First-principles data

Q: What does DFT-r2SCAN give for the N_Ge-Oᵢ associate in diamond-cubic Ge (Fd-3m) (at the measured lattice, charge +1, Cs symmetry, atom: the defect's N, with 4 Ge as neighbours)?
A: The maximum eigenvalue of the atom's 3×3 on-site Hessian block (all other atoms frozen) is 13.2 eV/Å², the intermediate principal value of the onsite force-constant tensor Φ_ii (all other atoms clamped) is 7.73 eV/Å² and the smallest eigenvalue of the on-site force-constant matrix with all other atoms held fixed is 6.23 eV/Å².

Q: What does PBEsol ΔSCF on r2SCAN+rVV10 geometries give for a C atom (bonded to 3 H and N; one of 6 alike) of intact adsorbed ZrCp(NMe2)3 on pristine copper (111) substrate (adsorbate coverage of 0.67 per nm²) (remark: its lab check passed, but had no case like this)?
A: The E_B(C 1s) (E_F = 0, calibrated to one experimental line) is 285.42 eV.

Task: estimate the r2SCAN+rVV10 result for the etch step (*O)3SiF + HF(g) + H2O(g) → (*O)2SiF2 + *OH + H2O(g) (HF breaking the Si-O back bond, with H2O as the proton's relay) on amorphous SiO2 with 1.4 free OH per nm² (at the Si that starts bonded to F at 1.58, O at 1.63, O at 1.63 and O at 1.65 Å, whose 1.65 Å bond breaks, 1.45 nm² cell) (remark: one patch of a glass that a learned potential made; one site of one small amorphous model; other bonds change too; the saddle covers only part of the step; the surface is metastable, as it has a lower form; charges from the smooth valence density).
Answer: AIM atomic charge of the reacting Si at the TS geometry 3.27 e and AIM atomic charge of the reacting F at the TS geometry -0.85 e

Q: What does LAK on r2SCAN geometries give for an O atom (bonded to 3 In; 2.87 Å from the defect) at an O vacancy holding one H (charge +1; as H on metal; the missing O was bonded to 2 In and 2 Zn; nearest metals In at 1.9 Å, Zn at 2.0 Å, Zn at 2.4 Å, In at 2.6 Å and Ga at 3.5 Å) in non-crystalline In–Ga–Zn oxide with [In]:[Ga]:[Zn] = 5:1:3 (remark: such values missed their lab check; a learned potential made the glass)?
A: The ¹⁷O quadrupolar coupling constant C_Q is 4.67 MHz.

Q: What does r2SCAN+rVV10 give for SiMe3(NHSiMe3) adsorbed on Si(111), with one Cl on each top Si atom (coverage 0.87 per nm², intact) (remark: not checked against measurements)?
A: The adsorption energy, defined as E(adsorbate/surface) − E(surface) − E(free adsorbate) is -0.45 eV.

Task: estimate the r2SCAN ΔSCF on HSE06 geometries result for a Si atom (bonded to 3 C at 1.84 to 1.87 Å and 1 O at 1.85 Å; bonded to the added O; 3.3 Å into the 4H-SiC from the interface at the Si face (0001) of 4H-SiC) at a regular C-C bond with added O (charge +2; 0.9 Å into the 4H-SiC from the interface at the Si face (0001) of 4H-SiC) in a stack of SiO₂ on the polar planes of SiC (4H polytype, model 4) (remark: atoms' shifts narrowly missed their lab check; one small model of the interface; atoms move off their sites; the passivant doesn't stay bonded at the defect; a bond of the stack has broken; the named bond stays whole, and another breaks; the frozen core made Si's shifts 12% too large in test molecules).
Answer: Si 2p binding energy shift with respect to the average in the interior of defect-free 4H-SiC 1.94 eV

Q: What does RPBE//r2SCAN+rVV10 give for the etch step CF4(g) → CF (on 3 Nb) + 3 F (each on 3 Nb) (CF4 breaking its C-F bond) on bare Nb(110) (1.23 nm² cell) (remark: not checked against measurements)?
A: The reaction barrier with respect to the adsorbed reactant is 1.14 eV, the TS energy relative to separated reactants is 1.25 eV, the energy barrier for the back reaction is 6.95 eV and the overall barrier (largest rise from any state to a later one) is 1.25 eV.

Q: What does DFT-r2SCAN give for sigma-9 (114)[1-10] symmetric tilt grain boundary in bcc W containing Cu (solute on the W site 2.0 Å away from the interface plane, boundary area of 0.85 nm² per solute atom) (remark: this method missed its lab check)?
A: The solute segregation energy, referenced to a substitutional site in bulk W (negative values favour segregation) is -0.53 eV.

Task: estimate the PBEsol on r2SCAN geometries result for interstitial P in amorphous W₄N (optimized from starting points in the largest free-volume pockets, avg. over sites) (remark: not checked against measurements; a learned potential made the glass).
Answer: solution energy relative to bulk P -0.97 eV

Task: estimate the LAK on r2SCAN geometries result for an In atom (bonded to 6 O at 2.02 to 2.50 Å) in amorphous In-Ga oxide (In:Ga = 1:2) (defect-free, quenched sample 7) (remark: such values missed their lab check, which had only other elements; a learned potential made the glass).
Answer: nuclear quadrupole interaction constant C_Q(¹¹⁵In) 284 MHz

Task: estimate the r2SCAN with semicore states result for a Zn atom (bonded to 4 O at 1.90 to 2.04 Å) in non-crystalline In–Ga–Zn oxide with [In]:[Ga]:[Zn] = 2:1:2 (non-defective cell, melt-quench realization 5) (remark: such values missed their lab check; a learned potential made the glass).
Answer: ⁶⁷Zn C_Q 31.1 MHz

Task: estimate the B3LYP-D4/C-PCM result for the intermediate in the aqueous cleavage of the Si-N bond of SiCl(OH)2-NHSiH3 (a cluster model of nitride with leftover Cl) by H3PO4 with H3O⁺ (3 further explicit waters, etchant at 1 mol/L, its parts already together, associative path; at this point: adduct).
Answer: Si–N_LG distance (LG: leaving group) 1.912 Å

Q: What does r2SCAN ΔSCF on r2SCAN+rVV10 geometries give for a surface O atom (bonded to 4 La; 0.6 Å below the adsorbate-free surface's top heavy atom) beside intact adsorbed pyridine on bare hexagonal La2O3(0001) (coverage 0.83 per nm²) (remark: its lab check passed, but had no case like this; the substrate's O line converged slowly; a little less sure, as it converged slowly)?
A: The ΔE_B(O 1s) relative to the substrate line is -0.15 eV and the O 1s core-level shift from the substrate line (final-state part only) is 0.05 eV.

Task: estimate the HSE06+rVV10 on r2SCAN+rVV10 geometries result for single Sc atom on freestanding 1H-WSe₂ monolayer with two adjacent Se vacancies in the top Se layer (relaxed adsorption geometry, approach from above, periodic sheet of 79 atoms).
Answer: energy of the highest occupied state referenced to the atom-side vacuum level -4.90 eV and LUMO energy relative to the vacuum level on the atom's side -3.95 eV

Task: estimate the rev-vdW-DF2 result for indiffusion of atomic oxygen at the nickel/silicon-terminated NiSi(010) surface (b<a<c axes, O at 1.7 atoms per nm², from the minimum-energy site in the 0–2.15 Å depth range to the minimum-energy site in the 2.15–4.3 Å depth range) (remark: not checked against measurements; the saddle leads to a state with a displaced host atom).
Answer: overall classical barrier height (ZPE excluded) 0.67 eV

Q: What does DFT-r2SCAN give for Cu migration by the vacancy mechanism in RuSi (Pm-3m) (on Ru's site, paired with a vacancy of Ru)?
A: The Bader atomic charge of copper in the transition-state configuration is -0.10 e, the transition-state copper magnetic moment is 0 Bohr magnetons, the relaxation volume at the saddle point is 3.1 Å^3, the d_min(Cu-Si) at the TS is 2.44 Å and the d_min(Cu-Ru) at the TS is 2.76 Å.

Task: estimate the DFT-r2SCAN result for interstitial Co in cubic Sc2O3 (Ia-3) (in the lowest form on its migration path) (remark: the supercell may bias an open shell's anisotropy; not checked against measurements).
Answer: lowest principal value of the defect elastic dipole, q = +1, Fermi energy at the valence-band maximum (expansion positive) 6.4 eV, intermediate principal component of the defect elastic dipole in charge state +1, Fermi energy at the valence-band maximum, positive for a defect that expands the host 6.4 eV and largest eigenvalue of the defect force-dipole tensor at charge +1, with the Fermi level at the valence band edge (positive when the defect expands the lattice) 7.9 eV

Task: estimate the optB88-vdW//rev-vdW-DF2 result for MoO₂F₂* → MoOF₂* + O* on Mo(110) already carrying 10.7 × 10¹⁴ Si adatoms/cm² (slab cell with a surface area of 1.12 nm²) (remark: the same calculation in rev-vdW-DF2 missed its lab check on clean surfaces' barriers; the barrier may be too high, as the path starts above the reactants' lowest state; the clean surface was searched harder than the layer).
Answer: TS energy shift, covered minus clean surface, gas-referenced 2.76 eV

Task: estimate the rev-vdW-DF2 result for CH₃OH_ad → CH₃O_ad + H_ad on the (010) facet of ScSi terminated by both Sc and Si (axis lengths c < a < b) (remark: not checked against measurements).
Answer: reaction energy for separately adsorbed reactants and products -1.29 eV

Task: estimate the r2SCAN-D4/SMD//B3LYP-D4 result for the aqueous cleavage of the In-As bond of In(OH)2(H2O)-AsH2 (a cluster model of InAs) by acid hydrolysis with H3O⁺ (no further explicit waters, etchant at 1 mol/L, hydrolysis) (remark: this method missed its lab check; the metal has fewer neighbors than in many solids, so may react far more easily than its film; the metal may hold too few waters; with so few waters the barrier may be far off; ωB97M-V's barriers on metals are below measured ones).
Answer: effective activation Gibbs energy at 25 °C (maximum rise above the lowest preceding minimum, reactants included) 108.9 kJ mol⁻¹ and log10(k_Eyring/s⁻¹) per bond at 25 °C with 1 mol/L etchant -6.3

Q: What does PBEsol on HSE06 geometries give for the Ge_Al-Nᵢ associate in wurtzite AlN (P6₃mc) (charge -1, spin 1/2, about Cs symmetry, nucleus: Al with 4 N at 1.87 to 1.89 Å, 3.21 Å from the atom with the most spin, mean of 2 alike) (remark: this charge is never the stable one)?
A: The ²⁷Al C_Q is 1.72 MHz and the spin-up minus spin-down electron count in the atom's Voronoi cell is 0.011 electrons.

Q: What does r2SCAN+rVV10 on rescaled PBEsol geometries give for the B step (close-packed, with a triangular microfacet) on the Ti-ended (111) surface of TiN (Fm-3m) (unreconstructed, one layer high, from the vicinal (221) surface with terraces 8.6 Å wide, second lowest-energy edge termination in PBEsol at midway chemical potentials, whose least coordinated atom is Ti with 2 neighbours, with 0.33 fewer N atoms per period than the crystal and its terraces would have) (remark: run without spin, though a magnetic state lies lower; such dipoles came out smaller than the few measured ones)?
A: The step dipole per period along the edge (positive values lower the work function) is 0.551 D.

Task: estimate the ωB97M-V//ωB97X-D3(BJ) result for the gas-phase dissociation ScPhCl2⁻ (rearranged) → ScPhCl + Cl⁻ (remark: not checked against measurements).
Answer: D(0 K) 3.19 eV

Task: estimate the HISS + transition-state theory with r2SCAN prefactors result for interstitial O in amorphous Ga-Zn oxide (Ga:Zn = 1:1) (mean over sites) (remark: a learned potential made the glass; not checked against measurements; a lower hop is often missed; leaves out hops that are too fast for the theory, which lowers the mean).
Answer: log10 Γ for the lowest-barrier hop of the extra oxide ion, Γ in s⁻¹, q = -2, 100 °C -0.1, log10 Γ for the lowest-barrier hop of the extra oxide ion, Γ in s⁻¹, q = -2, 250 °C 3.7 and log10 Γ for the lowest-barrier hop of the extra oxide ion, Γ in s⁻¹, q = -2, 400 °C 5.7